Calculated properties

Compound & Space group & Case & Theory & Relative energy taking the C2/m atomic ordering with 25% unlike-species pairs as zero [meV/atom] \\
\hline
TiGeO4 & C2/m & C2/m order with 75% unlike pairs & rigid-ion Morse (force field) & -5.769 \\